DFT results

r²SCAN+U gives NiCr(PO4)2 (space group P21/m) an elastic constant C44 of 66.4 GPa, an elastic constant C55 of 48.5 GPa, an elastic constant C66 of 51.7 GPa, an elastic constant C15 of -10.1 GPa, an elastic constant C25 of -11.3 GPa and an elastic constant C35 of 0.3 GPa.

r²SCAN predicts that BaSr2O3 (space group Immm) has an elastic constant C11 of 151 GPa, an elastic constant C12 of 47.8 GPa, an elastic constant C13 of 56.9 GPa, an elastic constant C22 of 160 GPa, an elastic constant C23 of 50.5 GPa and an elastic constant C33 of 152 GPa.

r²SCAN predicts that tetragonal Al2 Co2 Ir1 Rh1 Ti2 (space group P4̄m2) has an elastic constant C11 of 355 GPa, an elastic constant C12 of 93.8 GPa, an elastic constant C13 of 149 GPa, an elastic constant C33 of 299 GPa, an elastic constant C44 of 129 GPa and an elastic constant C66 of 75.5 GPa.

r²SCAN predicts that hexagonal Au4 Y1 Zn6 (space group P6̄m2) has an elastic constant C11 of 118 GPa, an elastic constant C12 of 96.6 GPa, an elastic constant C13 of 103 GPa, an elastic constant C33 of 141 GPa and an elastic constant C44 of 20.0 GPa.

r²SCAN+rVV10 predicts that monoclinic Au1 Sb1 Se3 (space group C2/m) has an elastic constant C44 of 16.6 GPa, an elastic constant C55 of 18.8 GPa, an elastic constant C66 of 9.3 GPa, an elastic constant C15 of 1.6 GPa, an elastic constant C25 of -3.8 GPa and an elastic constant C35 of -19.8 GPa.

r²SCAN+rVV10 predicts that monoclinic Pd1 S4 Se2 Ta2 (space group C2/m) has an elastic constant C11 of 39.8 GPa, an elastic constant C12 of 14.8 GPa, an elastic constant C13 of 22.3 GPa, an elastic constant C22 of 165 GPa, an elastic constant C23 of 24.4 GPa and an elastic constant C33 of 162 GPa.

r²SCAN predicts that Rb2UO2Cl4·2H2O (space group P-1) has an elastic constant C44 of 7.0 GPa, an elastic constant C55 of 8.1 GPa, an elastic constant C66 of 4.2 GPa, an elastic constant C14 of -3.6 GPa, an elastic constant C15 of -0.5 GPa and an elastic constant C16 of -0.2 GPa.

r²SCAN gives monoclinic Cu2 S3 Sr2 (space group C2/m) an elastic constant C46 of 2.8 GPa.

r²SCAN gives monoclinic B1 Cu2 S3 (space group Cc) an elastic constant C11 of 170 GPa, an elastic constant C12 of 79.4 GPa, an elastic constant C13 of 66.5 GPa, an elastic constant C22 of 192 GPa, an elastic constant C23 of 56.6 GPa and an elastic constant C33 of 183 GPa.

r²SCAN gives monoclinic ordered Sr₀.₃Ca₀.₇ (space group C2/m) an elastic constant C44 of 13.5 GPa, an elastic constant C55 of 4.4 GPa, an elastic constant C66 of 12.7 GPa, an elastic constant C15 of 3.6 GPa, an elastic constant C25 of 0.1 GPa and an elastic constant C35 of -4.0 GPa.

r²SCAN gives triclinic O8 P2 Sr1 Zr1 (space group P1̄) an elastic constant C44 of 39.5 GPa, an elastic constant C55 of 48.8 GPa, an elastic constant C66 of 69.2 GPa, an elastic constant C14 of -13.1 GPa, an elastic constant C15 of -1.4 GPa and an elastic constant C16 of 16.5 GPa.

r²SCAN gives cubic Al1 Nb1 O6 Sr2 (space group Fm3̄m) an elastic constant C11 of 315 GPa, an elastic constant C12 of 119 GPa and an elastic constant C44 of 128 GPa.

r²SCAN+rVV10 gives BaTeS3 (space group Pna21) an elastic constant C44 of 14.2 GPa, an elastic constant C55 of 16.5 GPa and an elastic constant C66 of 20.4 GPa.

r²SCAN+rVV10 predicts that monoclinic S2 Sb2 Se1 (space group C2/m) has an elastic constant C44 of 15.3 GPa, an elastic constant C55 of 5.8 GPa, an elastic constant C66 of 17.4 GPa, an elastic constant C15 of -0.7 GPa, an elastic constant C25 of 6.7 GPa and an elastic constant C35 of 4.9 GPa.

r²SCAN+rVV10 predicts that In3AsS3 (space group Cm) has an elastic constant C46 of 3.6 GPa.

r²SCAN+rVV10 gives orthorhombic Ag1 La1 Se2 Sr1 Te1 (space group Cmcm) (remark: elastically unstable) an elastic constant C44 of -10.3 GPa, an elastic constant C55 of 22.1 GPa and an elastic constant C66 of 27.2 GPa.